PBEsol predicts that cubic Sr2AgAl in Fm-3m has a N(E) within ~0.2 eV of E_F of 0.788 states/eV per atom, a mean Fermi velocity ⟨v_F⟩ of 4.266 10⁵ m/s, a shear modulus (VRH average) of 15.22 GPa, a Hill Young's modulus E_H of 39.49 GPa, a C11 of 41.60 GPa and a C12 of 27.98 GPa.

HSE03 gives trigonal HfMoSi2C4 in P3m1 (-2% biaxial strain parallel to (0001)) (remark: doubtful: the average over energy may be far from the value at the Fermi level itself, and can even change the other way) a N(E) within ~0.2 eV of E_F of 0.392 states/eV per atom.

r²SCAN+SOC predicts that AuB3 in P-6m2 has a N(E) within ~0.2 eV of E_F of 0.046 states/eV per atom.

AM05 predicts that Ca2La4CoNi3 in Cm (+2% biaxial strain in the (001) plane) has a N(E) within ~0.2 eV of E_F of 0.865 states/eV per atom, a total energy per atom referenced to zero strain of 4.662 meV atom⁻¹ and an average in-plane stress (tensile positive) of 1.329 GPa.

r2SCAN gives ZnPSe in Pmn21 a N(E) within ~0.2 eV of E_F of 0.355 states/eV per atom, a Drude plasma energy ħω_p averaged over directions of 4.713 eV and a bulk resistivity × MFP, directional mean of 15.89 10⁻¹⁶ Ω m².

PBEsol predicts that Sc2IrAg in Fm-3m has a N(E) within ~0.2 eV of E_F of 0.609 states/eV per atom, a mean Fermi velocity ⟨v_F⟩ of 4.720 10⁵ m/s, a Drude plasma energy ħω_p averaged over directions of 4.663 eV and a bulk resistivity × MFP, directional mean of 11.97 10⁻¹⁶ Ω m².

rev-vdW-DF2 predicts that rhombohedral GaSb3Se4Te2 in R3m (+0.8% biaxial strain parallel to (0001)) has a N(E) within ~0.2 eV of E_F of 0.086 states/eV per atom.

AM05 predicts that trigonal Ga4NP2Sb in P3m1 (+2% strain applied along the [1-100] axis) has a N(E) within ~0.2 eV of E_F of 0.111 states/eV per atom.

r2SCAN gives tetragonal MgVPb in P4/nmm (at 4 gigapascals) a N(E) within ~0.2 eV of E_F of 0.586 states/eV per atom.

LDA gives orthorhombic CoPdAgIn in Pmmm (shear strain of +1.5% between the [001] and [010] directions) (remark: doubtful: it relaxed to a cell whose proportions differ from the given one's by over 8%) a N(E) within ~0.2 eV of E_F of 0.927 states/eV per atom, a mean Fermi velocity ⟨v_F⟩ of 2.196 10⁵ m/s, a spin polarization ratio near the Fermi energy of -71.33 %, a highest spin moment of any atom of 0.921 Bohr magnetons, a total energy per atom referenced to zero strain of 0.600 meV atom⁻¹ and a tangential stress of 0.859 GPa.

HSE06 gives Ni3AuSn2 in P6/mmm a N(E) within ~0.2 eV of E_F of 0.407 states/eV per atom.

PBEsol predicts that cubic HfAuCu4 in F-43m (+1% biaxial strain parallel to (001)) has a N(E) within ~0.2 eV of E_F of 0.527 states/eV per atom, a total energy per atom referenced to zero strain of 2.341 meV atom⁻¹ and an average in-plane stress (tensile positive) of 2.721 GPa.